DFT results

DFT-HSE06 run on α-quartz SiO2 in P3_221, iridium in an interstitial position, charge +1, spin 1, about C2 symmetry, nucleus: O with 2 Si at 1.62 to 1.64 Å, 2.58 Å from the atom with the most spin, mean of 2 alike finished: net p spin on the atom (in its PAW sphere) = 0.030 electrons
DFT-HSE06 run on monoclinic HfO2 in P21/c, As on Hf's site, charge -2, spin 1/2, about C1 symmetry, nucleus: O with 3 Hf at 2.05 to 2.14 Å, 2.37 Å from the atom with the most spin (remark: this charge is never the stable one) finished: net p spin on the atom (in its PAW sphere) = 0.022 electrons